With r2SCAN, we obtain for an In atom (bonded to 5 O at 2.05 to 2.45 Å) in amorphous oxide of In and Ga in the atomic ratio 1:2 (pristine structure from quench run 8) (remark: such values missed their lab check, which had only other elements; a learned potential made the glass) a quadrupole coupling C_Q of ¹¹⁵In of -339 MHz and a field-gradient asymmetry η of 0.28. With r2SCAN, we obtain for gallium diffusion via vacancies in Ni₂Al₃ [P3̄m1, No. 164] (occupying the Ni lattice site, associated with a missing Ni atom) a magnetic moment of Ga (at the transition state) of 0 μB, a relaxation volume (at the transition state) of 8.6 Å³, a shortest Ga-Al distance (at the transition state) of 2.54 Å and a shortest Ga-Ni distance (at the transition state) of 2.61 Å. With RPBE//r2SCAN+rVV10, we obtain for H-terminated Ge(111) (one H per top Ge atom) with 0.8 H per nm² replaced by Br (surface unit cell of 1.25 nm²) (remark: r2SCAN+rVV10 missed its lab check on level shifts) a shift of the vacuum level from the unmodified surface (against the potential deep in the slab) of 0.28 eV. With HSE06, we obtain for gadolinium replacing silicon in beta-Si₃N₄ [P6₃/m, No. 176] (remark: the carriers may be the host's own; a charge may not be stable; the host's gap may be too narrow; not checked against measurements; 4f levels left out) a transition level above valence band (-1/-3) of 5.63 eV and a transition level below conduction band (-1/-3) of 0.13 eV. Calculations on the etch step (*Ge)2(*SiF)SiF + F(g) → Si-F-Si, with the radical bridging the two atoms whose bond has parted (F• breaking the Si-Si dimer bond; Ge in place of two of the site's Si neighbours) on dimer-reconstructed Si(100)-(2×1) surface with each dimer atom capped by one F (surface unit cell of 1.18 nm²) with r2SCAN+rVV10 (remark: its electronic state is in doubt) yield a length of the new Si-F bond in the product of 1.80 Å. With r2SCAN ΔSCF on r2SCAN+rVV10 geometries, we obtain for a surface Ta atom (bonded to 3 N, and to 2 C and 2 O of the adsorbate; 0.1 Å above the adsorbate-free surface's top heavy atom) beside reacted Mo(CO)6 (split into C5MoO5 (on Ta) and CO (on Ta)) on bare θ-TaN(0001), ending in Ta (adsorbed at a surface density of 1.12 × 10¹⁴ per cm²) (remark: its lab check passed, but had no case like this; the surface is metastable, as it has a lower form; its calibration, in a metal, may not carry over; other products may be lower) a core-level Ta 4f7/2 binding energy (from the Fermi level, calibrated to one measured line) of 23.25 eV. With HSE06, we obtain for a vacancy of Pt beside an adatom of H in free-standing monolayer 1T-PtSe2 (remark: the same atoms are lower as another defect; such sites, shapes and spins missed their lab check) a height of the H atom above the sheet's outer atomic plane (charge -2) of 1.09 Å and a Bader charge of the H atom (charge -2) of -0.12 e. With PBEsol + non-self-consistent spin-orbit coupling on rescaled r2SCAN geometries, we obtain for a free-standing 0.39 nm thick (0001) film of Al3Ir [P63/mmc] (3 atomic layers, both faces Al-terminated and cut 1.32 Å above the next Al/Ir layer, 300 K, current along [11-20]) (remark: not checked against measurements; run without spin, though it may be magnetic) a ballistic conductance per width (Fermi level shifted by -0.2 eV) of 2.31 G₀/nm, a ballistic conductance per width (Fermi level shifted by -0.1 eV) of 2.49 G₀/nm, a ballistic conductance per width (Fermi level shifted by +0.1 eV) of 4.38 G₀/nm and a ballistic conductance per width (Fermi level shifted by +0.2 eV) of 4.11 G₀/nm. With r2SCAN+rVV10 on rev-vdW-DF2 geometries, we obtain for an ordered monolayer of the thiol C6HF5S (R-SH → RS* + ½ H2, R = pentafluorophenyl) on clean Mo(110) single-crystal surface (Γ = 2.86 molecules nm⁻², 1/cell) (remark: this kind of calculation missed its lab check; such changes were mostly too negative; a packing with broken molecules is lower, so the layer may not last) a change in work function on coating of -0.02 eV. Calculations on the removal of one surface atom as RhF3(g) on F-adsorbed Rh(100) (θ = 3.5 F/nm², initially adsorbate-free surface) (surface unit cell of 1.15 nm²) with r2SCAN+rVV10 (remark: not checked against measurements; an upper bound; its electronic state is in doubt) yield a removal energy (at the easiest site found, with any ligands taken from the surface) of 6.43 eV. With optB88-vdW//rev-vdW-DF2, we obtain for the reaction O3* → O2* + O* on Ir(211) precovered with 9.1 O per nm² (1.09 nm² cell) (remark: the same calculation in rev-vdW-DF2 missed its lab check on clean surfaces' barriers; the layer has a lower arrangement that the search missed; the layer rearranges into a higher form than its reference, and a lower one may exist; the search may have missed a lower arrangement of the layer; any barrier to entering the layer is left out; no saddle, as the path falls straight to the products) an energy of the proposed path's top relative to the gas-phase reactant of -1.03 eV. Calculations on a Si atom (bonded to 4 Si at 2.36 to 2.42 Å; 2.4 Å from the defect's centre; 1.5 Å into the Si from the interface) at a Si vacancy (charge -1; spin moment 1 μB; 0.9 Å into the Si from the interface) in a stack of SiO₂ on (111)-oriented Si with HSE06 ΔSCF (remark: atoms' shifts narrowly missed their lab check; one small model of the interface; the mean of any spin-split line; the carrier is trapped on other atoms nearby; the frozen core made Si's shifts 12% too large in test molecules) yield a core-level Si 2p binding-energy shift (relative to the same atom without the defect) of -0.40 eV. With PBEsol on r2SCAN geometries, we obtain for migration of the cobalt interstitial in Mo₃Si [Pm3̄n, No. 223] (remark: not checked against measurements) a migration barrier (in all three dimensions) of 0.78 eV and a solution energy at the highest saddle (against bulk Co) of 5.21 eV. Calculations on a free-standing (1̄11) slab of monoclinic (P21/c) HfO₂ with 6 cation layers (clean film with 2 La on the Hf sublattice and 1 O vacancy per cell (A = 44 Å²), La in the second-outermost cation layer) with r2SCAN+rVV10 (remark: not checked against measurements; includes a move of the O vacancy to the surface) yield a solution energy (taking up hexagonal La2O3 and giving off monoclinic HfO2) of 0.756 eV per La and a change on doping in the vacuum-level step (face near the dopants minus far face) of 0.02 eV. With ωB97M-V/C-PCM//B3LYP-D4, we obtain for the oxidation by aqueous peracetic acid plus HF of the Si-Si back bond of SiHF-Si on an edge of an H-capped Si10 cluster ((100) model) (1 mol dm⁻³ preassociated etchant, 3 further water molecules treated explicitly, oxidation in more than one elementary step) (remark: this method missed its lab check; in ωB97M-V/SMD it lies below a neighboring minimum, so is no barrier from that side) a Gibbs energy of the first transition state relative to the separated reactants (Si-O forms and H transfer, 25 °C) of 55.4 kJ/mol. With HSE06, we obtain for a missing In atom near the HfO₂/InAs(001) interface, In-terminated on the InAs side (3.5 Å into the InAs from interface 2, the lower cation-terminated (001) face of InAs against HfO2, at a site bonded to 4 As) (remark: one site in one model; one charge is only metastable; not converged with the cell's size; this method missed its lab check; includes rebonding) a mass-weighted displacement ΔQ between the charge states (-1/-2) of 23.7 amu^½ Å.